First-principles data

r2SCAN+D3(BJ) gives a two-dimensional crystal of ordered WSe0.5Te1.5 (No. 6) (1L) an average DOS within approximately ±0.2 eV of the Fermi level of 0.159 states/eV per atom.
HSE12 gives the (001) surface of In2SnO5 (Cmcm) (15.7 Å film) a calculated VBM–CBM gap of 3.41 eV.
PBEsol+DMFT predicts that FePd6In (No. 123) has a largest long-lived d-shell local moment in the paramagnetic state of 3.016 Bohr magnetons and a largest instantaneous d-shell moment m_inst of 3.125 Bohr magnetons.
DFT-LDA gives Zn replacing Sn in Ti4C2GeSn (No. 187) (1 out of 4) (remark: doubtful: it includes the strain energy of another functional's geometry) a substitution energy of 0.09 eV.